Calculated properties

Q: What does r2SCAN give for CuMg2Y2 in Ibam?
A: The mean Bader atomic volume of yttrium is 24.0 Å^3, the mean Bader atomic volume of magnesium is 21.4 Å^3 and the mean Bader atomic volume of copper is 30.0 Å^3.

Task: estimate the r2SCAN result for Ga4Mg3Ge2 in P-62m.
Answer: mean Bader atomic volume of magnesium 7.0 Å^3, mean Bader atomic volume of gallium 21.1 Å^3 and mean Bader atomic volume of germanium 31.1 Å^3